Relaxed structures from a DFT study of interstitial H in amorphous SnO2

They can include metastable forms and reference structures, such as a clean host or a free molecule. Learned potentials proposed many of the starting structures, and made any amorphous part.

A periodic cell (HO104Sn52, charge +1), relaxed in HSE06:
157
Lattice="12.5653 0 0 0 12.5653 0 0 0 12.5653" pbc="T T T"
O 7.359 5.606 0.044
O 12.55 0.978 0.051
Sn 4.571 8.114 0.127
O 9.049 8.107 0.119
O 12.044 8.309 0.083
O 10.816 10.563 0.133
Sn 8.179 2.319 0.347
O 6.462 8.837 0.254
Sn 1.969 1.35 0.544
Sn 1.042 7.077 0.499
O 3.816 10.078 0.537
O 1.862 3.384 0.767
O 8.269 10.912 0.943
O 9.771 0.801 0.951
Sn 0.076 10.128 1
O 3.847 1.294 1.207
Sn 10.431 4.726 1.21
O 12.28 5.788 1.507
O 7.05 1.283 1.639
O 11.712 3.326 1.735
O 8.584 3.821 1.725
O 2.335 5.845 1.659
Sn 7.944 8.873 1.66
Sn 11.503 1.343 1.8
O 1.311 8.727 1.817
O 5.355 11.905 1.851
O 5.474 4.931 1.972
Sn 0.941 4.408 2.206
Sn 7.41 5.388 2.188
O 4.224 7.921 2.156
O 0.951 1.16 2.341
Sn 7.398 12.019 2.344
O 9.593 6.124 2.384
O 2.076 11.251 2.351
Sn 3.06 9.552 2.574
O 11.928 11.212 2.578
O 7.164 7.306 2.74
O 9.746 8.96 2.732
Sn 4.038 6.001 2.769
Sn 4.836 1.015 2.899
O 7.042 10.094 3.021
O 9.109 12.027 3.471
O 11.191 1.52 3.734
Sn 10.408 7.28 3.819
Sn 10.461 10.577 3.781
Sn 1.495 12.495 3.776
O 5.388 2.542 3.934
O 0.896 3.544 3.926
O 12.336 7.075 3.928
O 6.356 12.485 4.119
O 3.298 0.663 4.213
O 7.685 5.122 4.231
O 2.593 5.616 4.19
O 4.177 10.369 4.238
O 8.312 2.298 4.29
O 2.427 8.576 4.344
O 5.081 5.848 4.567
O 10.564 4.662 4.682
Sn 9.66 0.915 4.819
Sn 6.208 10.263 4.812
Sn 6.88 6.754 5.074
O 10.811 9.117 5.08
O 1.079 11.006 5.105
Sn 1.342 7.071 5.15
O 8.931 7.301 5.221
Sn 6.577 1.683 5.314
O 10.896 11.906 5.327
Sn 12.203 3.801 5.362
Sn 8.853 3.982 5.435
O 6.034 8.431 5.461
O 1.122 0.938 5.667
O 8.162 10.271 5.714
Sn 3.798 4.897 5.783
Sn 2.767 10.037 5.756
O 2.842 3.22 6.135
O 0.345 5.603 6.136
O 8.176 0.564 6.285
Sn 3.215 1.243 6.268
O 10.1 2.411 6.257
O 7.093 3.38 6.3
Sn 9.392 8.839 6.523
Sn 12.512 12.12 6.498
O 5.139 1.298 6.557
O 2.857 6.49 6.574
O 5.941 11.149 6.577
O 1.336 8.62 6.69
O 3.186 11.777 6.886
O 6.525 6.151 7.002
O 12.525 3.279 7.202
O 8.933 4.878 7.308
O 3.872 9.311 7.271
O 4.709 4.553 7.529
O 10.962 7.772 7.513
Sn 7.761 11.517 7.457
O 12.23 10.6 7.708
O 11.289 0.397 7.843
O 8.351 7.72 7.919
O 9.371 10.28 7.917
Sn 9.651 1.702 8.089
Sn 6.905 4.176 8.104
Sn 0.513 4.996 8.062
Sn 2.823 7.756 8.122
Sn 4.761 10.965 8.181
O 3.116 1.606 8.406
Sn 0.024 8.713 8.376
Sn 9.769 6.369 8.469
O 0.996 6.879 8.619
Sn 6.408 7.41 8.579
Sn 3.787 3.441 8.843
O 6.306 12.297 8.794
O 8.952 12.527 8.804
O 8.013 2.522 8.87
O 6.304 9.609 8.85
O 11.37 5.247 9.039
Sn 10.699 11.332 9.005
O 5.651 2.821 9.111
O 4.462 7.304 9.09
O 1.96 4.25 9.184
O 1.844 9.101 9.357
O 0.89 0.29 9.622
O 10.742 2.41 9.577
O 6.398 5.424 9.61
O 3.492 11.214 9.751
O 8.934 5.146 9.944
O 11.51 9.645 9.864
Sn 2.825 0.533 10.094
Sn 6.591 1.339 10.096
H 4.507 8.271 10.127
O 9.949 7.522 10.227
O 7.162 7.726 10.467
Sn 12.208 1.392 10.634
Sn 10.625 4.163 10.627
O 10.827 12.421 10.703
O 3.909 4.084 10.804
O 4.587 9.028 10.835
O 4.771 0.902 10.947
Sn 6.861 9.678 10.903
O 8.854 10.314 10.864
O 12.473 3.39 11.051
Sn 2.542 9.83 11.137
O 2.123 2.097 11.181
Sn 1.875 4.116 11.328
Sn 8.608 6.567 11.415
O 8.066 0.83 11.46
Sn 5.733 4.808 11.467
O 1.06 5.83 11.546
Sn 10.514 8.963 11.495
O 6.172 11.368 11.531
O 6.682 3.035 11.689
O 0.91 10.565 11.87
O 10.396 5.668 12.048
O 2.724 12.3 12.034
O 2.567 8.036 12.086
Sn 9.379 11.909 12.095
O 9.876 3.158 12.203
O 4.669 6.239 12.229
Sn 4.662 12.082 12.559

A periodic cell (HO104Sn52, charge +1), relaxed in r2SCAN:
157
Lattice="12.5653 0 0 0 12.5653 0 0 0 12.5653" pbc="T T T"
O 12.544 0.917 0.127
O 7.322 5.583 0.067
Sn 4.569 8.068 0.077
O 12.028 8.323 0.094
Sn 4.637 12.083 0.074
O 9.035 8.066 0.15
O 10.815 10.572 0.153
O 6.458 8.798 0.301
Sn 8.156 2.298 0.391
Sn 1.01 7.079 0.514
Sn 1.964 1.374 0.603
O 3.826 10.072 0.604
O 1.882 3.408 0.793
Sn 0.118 10.191 0.949
O 9.723 0.801 1.015
O 8.274 10.898 1.004
O 3.872 1.339 1.236
Sn 10.416 4.673 1.196
O 12.234 5.749 1.493
O 6.971 1.295 1.707
O 2.275 5.874 1.71
Sn 7.939 8.858 1.693
O 11.698 3.27 1.766
O 8.565 3.776 1.774
O 1.288 8.758 1.827
Sn 11.494 1.263 1.889
O 5.475 4.849 2.029
O 5.321 11.896 1.951
O 4.242 7.896 2.142
Sn 0.91 4.389 2.244
Sn 7.407 5.377 2.209
O 2.069 11.26 2.336
O 0.969 1.22 2.417
O 9.551 6.105 2.354
Sn 7.381 12.008 2.394
O 11.908 11.363 2.53
Sn 3.078 9.542 2.556
O 9.765 8.948 2.732
Sn 4.035 5.983 2.753
O 7.142 7.302 2.81
Sn 4.899 1.099 2.92
O 7.041 10.077 3.075
O 9.12 12.044 3.494
O 11.189 1.611 3.842
O 12.36 7.049 3.847
Sn 10.418 7.229 3.8
Sn 10.493 10.583 3.758
Sn 1.537 12.493 3.791
O 0.917 3.535 3.986
O 5.355 2.593 4.075
O 3.336 0.682 4.241
O 2.618 5.523 4.198
O 6.381 12.504 4.19
O 8.272 2.273 4.348
O 7.654 5.11 4.258
O 2.438 8.515 4.333
O 4.173 10.347 4.267
O 10.52 4.675 4.64
O 5.082 5.925 4.597
Sn 9.65 0.901 4.881
Sn 6.204 10.273 4.864
Sn 6.898 6.782 5.088
Sn 1.316 7.015 5.135
O 10.877 9.118 5.061
O 1.071 10.988 5.094
O 8.957 7.308 5.223
Sn 12.096 3.677 5.339
O 10.917 11.894 5.33
Sn 6.564 1.677 5.424
Sn 8.82 3.986 5.45
O 6.087 8.456 5.618
O 1.143 0.948 5.689
O 8.181 10.31 5.742
Sn 3.831 4.918 5.802
Sn 2.749 9.976 5.76
O 0.261 5.564 6.098
Sn 3.21 1.187 6.301
O 10.111 2.447 6.279
O 8.213 0.587 6.413
O 2.986 3.223 6.418
O 7.059 3.406 6.386
Sn 9.445 8.873 6.501
Sn 12.533 12.108 6.516
O 2.795 6.476 6.564
O 5.942 11.192 6.609
O 5.13 1.243 6.663
O 1.321 8.618 6.691
O 3.15 11.723 6.891
O 6.59 6.154 7.054
O 12.555 3.211 7.181
O 8.974 4.873 7.321
O 3.894 9.275 7.304
O 10.995 7.77 7.49
Sn 7.767 11.48 7.549
O 4.625 4.792 7.677
O 11.264 0.39 7.827
O 12.264 10.604 7.751
O 8.405 7.768 7.909
O 9.43 10.286 7.934
Sn 0.499 4.962 8.014
Sn 9.634 1.675 8.116
Sn 2.78 7.762 8.122
Sn 7.016 4.208 8.22
Sn 4.73 10.988 8.187
O 3.083 1.507 8.432
H 4.535 6.043 8.417
Sn 0.013 8.706 8.413
Sn 9.8 6.388 8.469
O 0.977 6.852 8.624
Sn 6.473 7.533 8.552
Sn 3.733 3.379 8.745
O 6.325 9.635 8.818
O 4.475 6.99 8.854
O 6.295 12.277 8.867
O 8.951 12.507 8.903
O 8.036 2.526 8.965
O 5.632 2.82 9.047
O 11.374 5.234 9.038
Sn 10.736 11.347 9.055
O 1.909 4.196 9.182
O 1.852 9.087 9.357
O 0.835 0.249 9.648
O 10.775 2.408 9.57
O 6.387 5.428 9.694
O 3.481 11.217 9.76
O 8.9 5.135 9.911
O 11.503 9.635 9.903
Sn 6.539 1.353 10.144
Sn 2.774 0.505 10.152
O 9.931 7.51 10.232
O 7.143 7.749 10.467
Sn 10.602 4.153 10.622
Sn 12.215 1.402 10.708
O 3.876 4.031 10.763
O 10.824 12.435 10.762
O 4.628 9.061 10.858
O 8.8 10.294 10.909
O 4.717 0.913 10.983
Sn 6.728 9.69 10.957
Sn 2.641 9.777 11.122
O 2.025 2.078 11.202
O 12.43 3.404 11.151
Sn 1.857 4.126 11.325
Sn 8.561 6.551 11.413
O 8.05 0.833 11.499
Sn 5.671 4.761 11.497
O 1.034 5.848 11.532
Sn 10.472 8.954 11.525
O 6.21 11.434 11.649
O 6.642 2.995 11.707
O 0.958 10.523 11.787
O 10.358 5.66 12.04
O 2.563 8.002 12.103
Sn 9.343 11.9 12.117
O 2.696 12.31 12.11
O 9.841 3.146 12.206
O 4.586 6.14 12.339

A periodic cell (HO104Sn52, charge +1), relaxed in HSE06:
157
Lattice="12.5653 0 0 0 12.5653 0 0 0 12.5653" pbc="T T T"
O 12.551 0.941 0.101
O 7.33 5.583 0.066
Sn 4.558 8.072 0.098
O 12.028 8.306 0.072
O 10.812 10.565 0.115
Sn 4.642 12.067 0.064
O 9.039 8.069 0.154
O 6.452 8.791 0.301
Sn 8.163 2.297 0.369
Sn 1.02 7.07 0.517
Sn 1.969 1.355 0.593
O 3.826 10.064 0.636
O 1.867 3.385 0.792
Sn 0.086 10.135 0.948
O 9.748 0.788 0.967
O 8.278 10.898 1.002
O 3.856 1.308 1.25
Sn 10.411 4.694 1.216
O 12.247 5.762 1.507
O 7.028 1.282 1.685
O 11.694 3.291 1.75
O 8.562 3.8 1.745
O 2.289 5.848 1.715
Sn 7.932 8.861 1.688
Sn 11.49 1.295 1.838
O 1.285 8.739 1.824
O 5.347 11.911 1.921
O 5.47 4.894 2.042
Sn 0.91 4.387 2.219
Sn 7.402 5.38 2.216
O 4.214 7.887 2.155
O 0.953 1.179 2.392
O 9.572 6.098 2.393
O 2.089 11.258 2.386
Sn 7.391 12.008 2.387
O 11.911 11.25 2.525
Sn 3.064 9.541 2.563
O 9.746 8.953 2.741
Sn 4.026 5.988 2.785
O 7.165 7.296 2.792
Sn 4.878 1.055 2.927
O 7.037 10.081 3.064
O 9.113 12.027 3.499
O 11.167 1.545 3.767
Sn 10.393 7.269 3.814
Sn 10.485 10.582 3.762
Sn 1.537 12.504 3.801
O 12.32 7.052 3.92
O 5.385 2.562 4.017
O 0.89 3.559 3.964
O 3.327 0.688 4.248
O 2.602 5.58 4.223
O 6.373 12.498 4.168
O 8.29 2.291 4.345
O 7.672 5.113 4.267
O 2.408 8.562 4.343
O 4.185 10.334 4.274
O 5.078 5.879 4.617
O 10.528 4.666 4.692
Sn 9.652 0.907 4.855
Sn 6.207 10.254 4.853
Sn 6.889 6.752 5.113
Sn 1.313 7.066 5.149
O 10.828 9.128 5.072
O 1.082 11.012 5.114
O 8.943 7.306 5.238
O 10.916 11.905 5.324
Sn 6.573 1.685 5.386
Sn 12.156 3.798 5.369
Sn 8.83 3.975 5.465
O 6.078 8.433 5.562
O 1.154 0.939 5.704
O 8.167 10.287 5.744
Sn 3.79 4.944 5.826
Sn 2.76 10.01 5.761
O 0.313 5.603 6.146
O 8.188 0.572 6.345
Sn 3.224 1.2 6.304
O 10.093 2.419 6.285
O 2.983 3.223 6.357
O 7.07 3.4 6.38
Sn 9.417 8.861 6.518
Sn 12.522 12.117 6.508
O 5.144 1.247 6.618
O 2.805 6.535 6.561
O 5.949 11.148 6.613
O 1.312 8.64 6.701
O 3.183 11.74 6.889
O 6.578 6.147 7.07
O 12.534 3.269 7.195
O 8.966 4.873 7.338
O 3.872 9.293 7.303
O 10.976 7.776 7.516
Sn 7.769 11.509 7.499
O 4.573 4.798 7.686
O 12.249 10.613 7.743
O 11.286 0.395 7.84
O 8.393 7.748 7.926
O 9.398 10.289 7.929
Sn 9.659 1.687 8.116
Sn 0.501 4.987 8.068
Sn 2.773 7.79 8.125
Sn 7.034 4.193 8.212
Sn 4.744 10.972 8.194
O 3.106 1.537 8.436
H 4.505 6.059 8.425
Sn 0.006 8.721 8.404
Sn 9.792 6.386 8.491
O 0.977 6.876 8.631
Sn 6.469 7.496 8.588
Sn 3.751 3.392 8.784
O 4.462 7.002 8.849
O 6.276 9.585 8.85
O 6.31 12.264 8.848
O 8.96 12.52 8.841
O 8.041 2.515 8.943
O 5.647 2.824 9.039
Sn 10.718 11.343 9.03
O 11.369 5.242 9.062
O 1.921 4.205 9.195
O 1.841 9.092 9.367
O 10.766 2.41 9.583
O 0.863 0.278 9.662
O 6.396 5.418 9.672
O 3.482 11.219 9.747
O 8.916 5.137 9.936
O 11.48 9.636 9.883
Sn 2.799 0.511 10.147
Sn 6.548 1.347 10.124
O 9.929 7.501 10.248
O 7.149 7.732 10.484
Sn 10.611 4.15 10.642
Sn 12.202 1.387 10.691
O 10.808 12.426 10.732
O 3.892 4.044 10.77
O 4.603 9.069 10.892
O 8.779 10.284 10.912
O 4.743 0.897 10.97
Sn 6.714 9.669 10.959
O 12.448 3.382 11.115
Sn 2.634 9.772 11.129
O 2.083 2.08 11.216
Sn 1.869 4.103 11.333
Sn 8.573 6.549 11.433
O 8.045 0.828 11.477
Sn 5.694 4.773 11.489
Sn 10.463 8.955 11.512
O 1.058 5.816 11.565
O 6.196 11.406 11.642
O 6.655 3.007 11.695
O 0.98 10.519 11.833
O 10.361 5.648 12.057
O 2.559 8.003 12.115
Sn 9.332 11.887 12.101
O 2.719 12.305 12.094
O 9.846 3.146 12.211
O 4.624 6.163 12.305

A periodic cell (HO104Sn52, charge +1), relaxed in r2SCAN:
157
Lattice="12.5653 0 0 0 12.5653 0 0 0 12.5653" pbc="T T T"
O 7.375 5.541 0.041
Sn 4.608 8.085 0.047
Sn 4.656 12.07 0.021
O 12.554 0.933 0.082
O 9.067 8.077 0.141
O 12.054 8.324 0.099
O 10.847 10.576 0.139
O 6.484 8.817 0.276
Sn 8.195 2.303 0.375
Sn 1.036 7.087 0.511
Sn 1.974 1.377 0.565
O 3.835 10.084 0.593
O 1.885 3.42 0.771
Sn 0.147 10.201 0.948
O 9.749 0.799 0.994
H 5.2 5.522 1.019
O 8.301 10.909 0.979
O 3.874 1.347 1.2
Sn 10.464 4.682 1.177
O 12.279 5.756 1.505
O 7.002 1.292 1.657
O 2.324 5.887 1.705
Sn 7.963 8.893 1.662
O 11.728 3.278 1.756
O 8.598 3.786 1.768
O 1.328 8.76 1.81
Sn 11.512 1.276 1.857
O 5.329 11.899 1.903
O 5.416 5.135 1.978
O 4.279 7.955 2.122
Sn 0.945 4.386 2.249
Sn 7.519 5.439 2.169
O 9.596 6.118 2.34
O 2.034 11.276 2.29
O 0.976 1.221 2.379
Sn 7.392 12.022 2.358
Sn 3.096 9.594 2.527
O 11.923 11.356 2.534
O 9.783 8.96 2.711
O 7.18 7.327 2.764
Sn 4.851 1.061 2.897
Sn 3.917 6.175 2.93
O 7.045 10.097 3.038
O 9.114 12.026 3.484
O 11.209 1.579 3.815
Sn 10.426 7.264 3.804
Sn 10.499 10.58 3.753
Sn 1.496 12.486 3.771
O 12.363 7.09 3.855
O 5.371 2.584 3.979
O 0.92 3.499 3.971
O 6.359 12.492 4.148
O 3.303 0.675 4.217
O 7.632 5.107 4.197
O 2.526 5.528 4.241
O 4.136 10.392 4.221
O 8.294 2.253 4.285
O 2.501 8.446 4.315
O 10.536 4.646 4.6
O 5.051 5.857 4.588
Sn 6.184 10.277 4.819
Sn 9.658 0.89 4.856
Sn 6.881 6.777 5.062
O 10.835 9.109 5.065
O 1.068 10.959 5.066
Sn 1.284 7.03 5.187
O 8.936 7.287 5.204
Sn 6.567 1.658 5.347
Sn 12.107 3.654 5.333
O 10.912 11.879 5.323
Sn 8.832 3.977 5.393
O 5.952 8.428 5.421
O 1.112 0.927 5.664
Sn 2.745 9.951 5.739
O 8.124 10.249 5.747
Sn 3.792 4.854 5.809
O 0.218 5.556 6.09
O 10.11 2.429 6.248
Sn 3.193 1.193 6.284
O 2.829 3.203 6.321
O 7.078 3.38 6.27
O 8.198 0.555 6.359
Sn 9.405 8.834 6.517
Sn 12.53 12.084 6.509
O 5.12 1.328 6.611
O 2.783 6.4 6.612
O 5.902 11.206 6.56
O 1.315 8.589 6.661
O 3.136 11.726 6.867
O 6.534 6.161 6.973
O 12.527 3.202 7.188
O 8.928 4.865 7.278
O 3.882 9.256 7.266
O 4.77 4.53 7.517
O 10.966 7.753 7.487
Sn 7.733 11.461 7.522
O 12.252 10.574 7.725
O 11.257 0.372 7.821
O 8.336 7.729 7.911
O 9.404 10.27 7.915
Sn 0.491 4.959 7.999
Sn 9.619 1.665 8.087
Sn 6.904 4.182 8.07
Sn 2.861 7.685 8.174
Sn 4.719 10.954 8.159
O 3.116 1.528 8.414
Sn 0.03 8.677 8.387
Sn 9.754 6.363 8.452
O 0.981 6.839 8.613
Sn 6.36 7.446 8.572
Sn 3.74 3.399 8.758
O 6.344 9.659 8.787
O 6.267 12.3 8.813
O 7.979 2.508 8.851
O 8.93 12.495 8.871
O 11.357 5.227 9.007
O 4.468 7.088 9.046
Sn 10.711 11.317 9.029
O 5.631 2.884 9.205
O 1.918 4.205 9.16
O 1.863 9.069 9.327
O 0.858 0.273 9.611
O 10.729 2.395 9.57
O 6.463 5.449 9.575
O 3.477 11.216 9.729
O 8.918 5.128 9.931
O 11.526 9.626 9.881
Sn 2.793 0.51 10.125
Sn 6.573 1.323 10.12
O 9.942 7.518 10.212
O 7.138 7.741 10.469
Sn 10.612 4.161 10.605
Sn 12.203 1.393 10.659
O 3.867 4.109 10.745
O 10.839 12.415 10.726
O 4.656 9.131 10.88
Sn 6.762 9.698 10.904
O 8.842 10.296 10.881
O 4.741 0.9 10.964
O 12.446 3.396 11.09
Sn 2.65 9.758 11.079
O 2.08 2.1 11.179
Sn 1.845 4.131 11.306
Sn 5.736 4.715 11.292
Sn 8.588 6.57 11.403
O 8.102 0.849 11.461
O 1.035 5.855 11.532
Sn 10.511 8.952 11.508
O 6.264 11.447 11.621
O 6.675 2.988 11.704
O 0.98 10.496 11.773
O 10.401 5.675 12.032
O 2.622 7.965 12.079
Sn 9.371 11.899 12.093
O 2.704 12.31 12.076
O 9.883 3.155 12.208
O 4.792 6.103 12.378

A periodic cell (HO104Sn52, charge +1), relaxed in HSE06:
157
Lattice="12.5653 0 0 0 12.5653 0 0 0 12.5653" pbc="T T T"
O -0.001 0.961 0.047
O 7.388 5.549 0.046
Sn 4.66 12.053 0.011
Sn 4.59 8.104 0.083
O 9.07 8.08 0.14
O 12.053 8.308 0.072
O 10.845 10.567 0.1
O 6.478 8.808 0.273
Sn 8.206 2.3 0.35
Sn 1.98 1.358 0.548
Sn 1.043 7.079 0.515
O 3.841 10.074 0.646
O 1.868 3.394 0.765
O 9.779 0.786 0.935
H 5.223 5.553 1.036
Sn 0.114 10.143 0.95
O 8.306 10.908 0.979
O 3.854 1.315 1.215
Sn 10.458 4.701 1.187
O 12.285 5.769 1.512
O 7.073 1.282 1.64
O 11.722 3.296 1.732
O 8.604 3.807 1.738
O 2.332 5.852 1.712
Sn 7.956 8.895 1.654
Sn 11.511 1.304 1.8
O 1.32 8.736 1.81
O 5.358 11.923 1.871
O 5.431 5.154 1.985
O 4.241 7.934 2.149
Sn 0.936 4.383 2.216
Sn 7.533 5.441 2.183
O 0.96 1.179 2.346
O 2.043 11.264 2.345
O 9.614 6.106 2.376
Sn 7.399 12.022 2.353
O 11.922 11.239 2.53
Sn 3.075 9.585 2.551
O 7.203 7.322 2.74
O 9.761 8.96 2.721
Sn 4.823 1.017 2.908
Sn 3.917 6.148 2.938
O 7.038 10.1 3.026
O 9.107 12.013 3.486
O 11.192 1.499 3.734
Sn 10.399 7.298 3.819
Sn 10.485 10.579 3.757
Sn 1.488 12.499 3.78
O 5.399 2.551 3.92
O 0.884 3.532 3.943
O 12.322 7.087 3.922
O 6.352 12.486 4.128
O 3.291 0.67 4.221
O 7.653 5.111 4.212
O 4.152 10.376 4.234
O 8.314 2.278 4.285
O 2.514 5.599 4.266
O 2.457 8.512 4.334
O 5.043 5.81 4.598
O 10.547 4.64 4.658
Sn 9.663 0.899 4.825
Sn 6.188 10.253 4.808
Sn 6.87 6.74 5.096
O 10.787 9.118 5.074
O 1.072 10.986 5.089
Sn 1.284 7.081 5.197
O 8.919 7.287 5.217
Sn 6.574 1.668 5.307
O 10.904 11.889 5.319
Sn 12.175 3.783 5.369
Sn 8.846 3.965 5.418
O 5.959 8.401 5.378
O 1.116 0.92 5.671
Sn 2.751 9.997 5.747
O 8.115 10.232 5.741
Sn 3.756 4.876 5.832
O 0.265 5.607 6.144
O 2.81 3.197 6.175
O 8.177 0.547 6.29
Sn 3.207 1.218 6.28
O 10.1 2.402 6.254
O 7.085 3.374 6.269
Sn 9.378 8.825 6.531
Sn 12.513 12.096 6.499
O 5.133 1.318 6.561
O 2.792 6.443 6.622
O 5.915 11.156 6.563
O 1.308 8.61 6.676
O 3.17 11.752 6.867
O 6.512 6.146 6.998
O 12.525 3.266 7.205
O 8.917 4.867 7.293
O 3.86 9.277 7.266
O 4.736 4.481 7.516
O 10.944 7.762 7.51
Sn 7.741 11.495 7.466
O 12.237 10.587 7.716
O 11.278 0.38 7.834
O 8.32 7.711 7.917
O 9.372 10.275 7.909
Sn 9.638 1.679 8.084
Sn 6.898 4.163 8.068
Sn 0.498 4.993 8.058
Sn 2.855 7.716 8.177
Sn 4.736 10.942 8.163
O 3.127 1.577 8.414
Sn 0.021 8.694 8.378
Sn 9.742 6.363 8.466
O 0.979 6.869 8.63
Sn 6.349 7.425 8.599
O 7.986 2.499 8.832
Sn 3.771 3.415 8.839
O 6.29 9.61 8.822
O 6.29 12.279 8.796
O 8.941 12.509 8.809
O 11.35 5.238 9.026
O 4.454 7.099 9.034
Sn 10.695 11.316 9.002
O 5.65 2.858 9.195
O 1.948 4.234 9.177
O 1.851 9.079 9.334
O 0.885 0.304 9.625
O 10.722 2.4 9.576
O 6.45 5.42 9.577
O 3.477 11.22 9.712
O 8.928 5.135 9.95
O 11.503 9.628 9.86
Sn 2.818 0.517 10.111
Sn 6.586 1.307 10.101
O 9.936 7.513 10.221
O 7.138 7.721 10.479
Sn 12.187 1.381 10.636
Sn 10.618 4.161 10.616
O 10.821 12.408 10.696
O 3.896 4.13 10.782
O 4.767 0.879 10.949
O 4.623 9.139 10.919
Sn 6.745 9.674 10.905
O 8.818 10.285 10.882
O 12.464 3.379 11.044
Sn 2.637 9.754 11.08
O 2.149 2.107 11.185
Sn 1.854 4.11 11.319
Sn 5.768 4.739 11.328
O 8.095 0.84 11.439
Sn 8.597 6.572 11.415
Sn 10.501 8.954 11.492
O 1.059 5.827 11.565
O 6.248 11.415 11.616
O 6.689 3.002 11.703
O 1.002 10.494 11.823
O 10.401 5.664 12.039
O 2.613 7.972 12.095
Sn 9.359 11.883 12.077
O 2.728 12.305 12.054
O 9.889 3.156 12.204
O 4.824 6.132 12.397

A periodic cell (HO104Sn52, charge -1), relaxed in r2SCAN:
157
Lattice="12.5653 0 0 0 12.5653 0 0 0 12.5653" pbc="T T T"
O 12.56 0.864 0.116
O 7.104 5.656 0.104
Sn 4.497 8.26 0.119
O 6.44 8.691 0.135
Sn 4.669 12.081 0.076
Sn 8.193 2.163 0.386
Sn 1.053 7.133 0.559
Sn 2 1.337 0.678
Sn 0.015 10.147 0.654
O 3.92 10.136 0.737
O 1.833 3.402 0.815
O 9.716 0.69 0.916
Sn 10.333 4.606 0.938
O 8.225 10.842 0.945
O 12.211 5.635 1.075
O 3.925 1.407 1.266
Sn 7.925 8.806 1.536
O 8.52 3.761 1.625
O 11.588 3.221 1.679
O 1.204 8.904 1.748
Sn 11.476 1.167 1.817
O 7.049 1.252 1.773
O 5.327 4.982 2.018
O 2.144 5.934 2.011
O 5.354 11.938 1.951
Sn 7.363 5.353 2.143
O 9.549 6.068 2.134
Sn 0.738 4.361 2.18
O 4.149 7.915 2.158
O 11.894 11.367 2.244
O 0.958 1.304 2.425
O 2.228 11.458 2.4
Sn 7.401 11.935 2.409
O 9.797 8.965 2.508
Sn 3.063 9.667 2.586
O 7.182 7.276 2.775
Sn 5.003 1.152 2.939
Sn 3.957 6.081 3.012
O 7.018 9.986 3.026
O 12.35 6.881 3.533
Sn 10.425 7.251 3.503
O 9.155 11.971 3.458
Sn 10.607 10.591 3.586
O 11.205 1.403 3.732
Sn 1.609 0.077 3.837
O 0.969 3.813 4.011
O 3.355 0.957 4.234
O 5.527 2.574 4.159
O 10.561 4.357 4.23
O 7.711 4.996 4.151
O 2.291 8.675 4.226
O 6.425 12.482 4.188
O 4.244 10.28 4.304
O 8.311 2.142 4.374
O 2.754 6.012 4.7
O 5.213 6.005 4.705
O 11.045 9.062 4.788
Sn 9.73 0.804 4.896
Sn 6.26 10.228 4.871
Sn 7.125 6.698 5.032
Sn 1.1 7.184 5.024
O 9.072 7.37 4.972
O 1.114 11.066 5.056
Sn 8.934 3.882 5.346
O 11.006 11.785 5.279
Sn 12.095 3.939 5.365
Sn 6.632 1.599 5.538
O 1.038 1.124 5.587
O 8.263 10.275 5.645
O 6.34 8.388 5.757
Sn 2.718 9.954 5.812
O 0.038 5.834 6.083
Sn 3.113 1.536 6.255
O 10.192 2.354 6.273
Sn 9.64 8.925 6.305
Sn 4.074 5.599 6.357
O 8.297 0.503 6.491
O 1.29 8.551 6.535
O 6.113 11.311 6.51
Sn 0.065 12.152 6.501
O 7.32 3.294 6.564
O 3.3 3.488 6.612
O 5.051 1.095 6.661
O 9.715 5.093 6.693
O 2.861 12.113 6.775
O 6.914 5.986 7.001
O 0.249 3.386 7.079
O 4.035 9.832 7.228
O 11.11 7.867 7.349
O 2.432 5.976 7.403
O 4.56 7.342 7.584
O 8.511 7.838 7.591
Sn 7.818 11.304 7.625
O 9.659 10.336 7.734
O 11.248 0.33 7.761
O 12.511 10.659 7.802
Sn 4.596 11.682 7.809
Sn 6.475 7.859 7.912
O 4.958 4.826 8.004
Sn 0.629 5.131 7.991
Sn 9.538 1.535 8.063
Sn 9.895 6.4 8.163
Sn 0.189 8.682 8.318
Sn 6.951 4.185 8.402
O 3.122 1.584 8.493
O 6.674 9.817 8.617
Sn 3.735 3.47 8.792
O 6.265 12.383 8.811
O 11.368 5.185 8.954
O 0.737 6.889 9.009
Sn 10.872 11.294 9.019
O 8.969 12.364 8.967
O 8.043 2.437 9.079
O 5.604 2.758 9.148
Sn 3.006 7.113 9.124
O 2.026 9.037 9.172
O 1.844 4.106 9.302
O 8.795 5.026 9.317
O 10.786 2.318 9.447
O 0.794 0.328 9.623
O 3.469 11.375 9.604
O 11.476 9.503 9.81
O 9.68 7.379 10.012
O 6.889 7.725 10.044
Sn 2.732 0.558 10.176
Sn 6.51 1.298 10.189
O 6.544 5.191 10.191
Sn 10.439 4.074 10.361
Sn 12.158 1.409 10.733
Sn 6.665 9.649 10.721
O 4.57 9.121 10.795
Sn 2.625 9.892 10.848
O 8.722 10.179 10.806
O 10.845 12.37 10.756
O 3.825 3.958 10.922
Sn 8.142 6.41 11.031
O 4.696 0.911 11.055
O 12.302 3.457 11.159
O 1.935 2.025 11.287
Sn 10.345 8.733 11.335
Sn 1.731 4.025 11.351
O 8.004 0.724 11.491
O 0.927 10.595 11.557
O 6.171 11.346 11.582
O 9.957 5.519 11.745
O 1.751 5.917 11.698
Sn 5.545 4.567 11.788
O 6.574 2.842 11.897
H 3.453 6.121 11.909
O 9.811 3.014 12.039
Sn 9.284 11.775 12
O 2.521 8.234 12.108
O 2.71 12.286 12.149
O 4.398 6.256 12.213
O 8.877 7.899 12.492
O 12.033 8.224 12.456
O 10.695 10.377 12.54
